Calculated properties

1. cubic MgCo6GaC2 (Fm-3m), in the ferromagnetic phase: r2SCAN-L calculated band gap 0.00 eV
2. tetragonal SrEu4Mg (P4/mmm), constrained to the SrCa4Mg lattice: HISS calculated band gap 0.00 eV
3. rhombohedral MgLa2ZrO6 (R-3), ε_biax = +1.5% in the (0001) plane: r2SCAN+rVV10 calculated band gap 4.56 eV
4. tetragonal V2CrMo (P4/mmm): r2SCAN+rVV10 calculated band gap 0.00 eV
5. SnGeP4Te8 (C2/m): LDA (remark: doubtful: the gap is so narrow that the bands may be crossed or inverted) calculated band gap 0.09 eV
6. monoclinic AgIn8Bi2 (C2/m), ε_biax = -2.4% in the (100) plane: PBEsol calculated band gap 0.00 eV
7. triclinic C8H8Fe2N8O4S2 (P-1): HSE06+D3(BJ) (remark: doubtful: a label or description may not fit the structure that was computed) calculated band gap 2.68 eV
8. tetragonal Y2RuZnC (P4/mmm), ε_biax = +2% in the (100) plane: HSE06 calculated band gap 0.00 eV
9. trigonal SrPbZn2O2S2 (P3m1), -2.4% uniaxial deformation along [11-20]: LDA calculated band gap 2.04 eV
10. rhombohedral SnSb2Te4 (R-3m), uniaxially strained by +1.5% along [1-100], zero transverse strain: GW (G₀W₀@r2SCAN) calculated band gap 0.44 eV
11. monoclinic Fe2Pt3Pd7 (C2/m), constrained to the Fe2Pt3Ni7 lattice: PBEsol calculated band gap 0.00 eV
12. triclinic C4H6Cl10Ge4 (P-1), -0.5% uniaxial deformation along [010]: HSE06+D3 calculated band gap 5.35 eV
13. rhombohedral MnGaSbS (R3m): PBEsol (remark: not the ground state) calculated band gap 0.00 eV
14. tetragonal sodium lanthanum oxide (I41/amd): QSGW calculated band gap 6.11 eV
15. orthorhombic scandium(III) telluride (Fddd), external pressure of 0.5 GPa: HSE06 calculated band gap 0.61 eV
16. UPt2P2 (P4/nmm): HSE06 calculated band gap 0.00 eV
17. triclinic C12H10Cl2HgN2O4 (P-1), -4.5% (001) biaxial strain, out-of-plane dimension fixed: r2SCAN+D3(BJ) calculated band gap 2.36 eV
18. monoclinic C6H5NO3 (P21/m): CAM-B3LYP calculated band gap 6.86 eV
19. tetragonal Sc3Rh2Pt (P4/mmm), ε_biax = -3% in the (001) plane: LDA calculated band gap 0.00 eV
20. ZnCu2Al3 (P4/mmm): LAK calculated band gap 0.00 eV
21. monoclinic W4CoAl3 (Cm): HSE06 calculated band gap 0.00 eV
22. monoclinic Cs2HfF4Br2 (C2/m), ε_biax = +2% in the (001) plane: HSE06 calculated band gap 6.26 eV
23. orthorhombic Ti5TaPt6 (Cmmm): r2SCAN calculated band gap 0.00 eV
24. triclinic ordered SnS1.5Se0.5 (P-1), ε_biax = -3.6% in the (001) plane: HSE06+D3(BJ) calculated band gap 1.18 eV